Simulation summary

crystal & system & functional & remark & dissociation energy at 0 K [eV] \\
\hline
gas-phase dissociation MoCl(PMe3)⁺ → Mo(PMe3) + Cl⁺ & - & ωB97M-V//ωB97X-D3(BJ) & not checked against measurements; a ground state's spin is unsure & 11.62 \\
gas-phase fragmentation reaction [As(NH$_{2}$)$_{3}$]⁺ → [NH$_{2}$]⁺ + As(NH$_{2}$)$_{2}$ & - & ωB97M-V//ωB97X-D3(BJ) & not checked against measurements & 5.99 \\
gas-phase fragmentation reaction [Fe(C$_{2}$H$_{4}$)(CO)$_{3}$]⁺ → [C$_{2}$H$_{4}$]⁺ + Fe(CO)$_{3}$ & - & ωB97M-V//ωB97X-D3(BJ) & not checked against measurements; far from the other functionals; a ground state's spin is unsure & 4.88 \\
reaction WF$_{3}$Cl$_{3}$⁺(g) → WF$_{2}$Cl$_{3}$⁺(g) + F(g) & - & ωB97M-V//ωB97X-D3(BJ) & not checked against measurements & 1.96 \\
gas-phase dissociation CuH(dmap)⁺ (rearranged) → Cu(dmap) + H⁺ & dmap: 1-dimethylamino-2-propoxo & ωB97M-V//ωB97X-D3(BJ) & not checked against measurements & 10.58 \\
the gas-phase dissociation InEtCl⁺ → InEt⁺ + Cl & - & ωB97M-V//ωB97X-D3(BJ) & not checked against measurements & 3.04 \\
gas-phase fragmentation of the Al(NCO)$_{2}$⁻ anion to Al(NCO)⁻ and neutral NCO & - & ωB97M-V//ωB97X-D3(BJ) & not checked against measurements & 5.39 \\
the gas-phase dissociation pyrrole⁺ → C4H4N⁺ (SMILES C1=C[N]C=C1) + H & - & ωB97M-V//ωB97X-D3(BJ) & not checked against measurements; a ground state's spin is unsure & 4.97 \\
gas-phase fragmentation of the GeCl$_{2}$(OH)⁻ anion to GeCl$_{2}$⁻ and neutral OH & - & ωB97M-V//ωB97X-D3(BJ) & not checked against measurements & 4.28 \\
gas-phase dissociation SiMe(OMe)⁺ → Si(OMe)⁺ + CH3 & - & ωB97M-V//ωB97X-D3(BJ) & not checked against measurements & 1.32 \\
gas-phase dissociation MoMe2⁺ → MoMe⁺ + CH3 & - & ωB97M-V//ωB97X-D3(BJ) & not checked against measurements & 2.20 \\
the gas-phase dissociation ZrCl(OMe)3⁺ → Zr(OMe)3⁺ + Cl & - & ωB97M-V//ωB97X-D3(BJ) & not checked against measurements & 1.62 \\
gas-phase reaction Mo(N$_{2}$)⁻ → Mo⁻ + N$_{2}$ & - & ωB97M-V//ωB97X-D3(BJ) & not checked against measurements & 0.03 \\
reaction TaFCl⁺(g) → TaF⁺(g) + Cl(g) & - & ωB97M-V//ωB97X-D3(BJ) & not checked against measurements & 4.72 \\
reaction GaCl$_{2}$(AsH$_{3}$)⁺(g) → GaCl(AsH$_{3}$)⁺(g) + Cl(g) & - & ωB97M-V//ωB97X-D3(BJ) & not checked against measurements & 3.87 \\
unimolecular decomposition of isolated Fe(NO)⁻ to NO⁻ and atomic Fe & - & ωB97M-V//ωB97X-D3(BJ) & not checked against measurements; spin-contaminated & 2.12 \\
the gas-phase dissociation SnMe3(Me-amd)⁻ (rearranged) → SnMe3 + Me-amd⁻ & Me-amd: N,N'-dimethylacetamidinato & ωB97M-V//ωB97X-D3(BJ) & not checked against measurements; the ion is at best metastable & 1.04 \\
gas-phase dissociation Me2C=CH2⁺ → CH3C(CH2)2 + H⁺ & parent molecule: isobutene & ωB97M-V//ωB97X-D3(BJ) & not checked against measurements & 8.30 \\
I atom loss from gas-phase AlHI$_{2}$⁻ to give AlHI⁻ & - & ωB97M-V//ωB97X-D3(BJ) & not checked against measurements & 2.78 \\
unimolecular decomposition SiH$_{2}$I$_{2}$⁻ → H⁻ + SiHI$_{2}$ in vacuum & - & ωB97M-V//ωB97X-D3(BJ) & not checked against measurements & 4.07 \\
reaction GeHF$_{2}$Cl⁺(g) → GeHF$_{2}$⁺(g) + Cl(g) & - & ωB97M-V//ωB97X-D3(BJ) & not checked against measurements & 1.05 \\
gas-phase dissociation NbO(OMe)3⁺ → Nb(OMe)3 + O⁺ & - & ωB97M-V//ωB97X-D3(BJ) & not checked against measurements & 11.79 \\
the gas-phase dissociation PtO(OH)2⁺ → PtO(OH) + OH⁺ & - & ωB97M-V//ωB97X-D3(BJ) & not checked against measurements & 5.71 \\
gas-phase dissociation Ga(OMe)3⁺ (rearranged) → Ga(OMe)2 + OCH3⁺ (rearranged) & - & ωB97M-V//ωB97X-D3(BJ) & not checked against measurements & 1.93 \\